Computed values

PbSn4O10 (P42/mnm) was studied in r2SCAN+rVV10, where its magnetic moment equals 0.0 μB/atom.

Within PBEsol, Ba6Sr4La2Cu3O6N6 (Fmmm, #69) is found to have a magnetic moment of 0.0 μB/atom.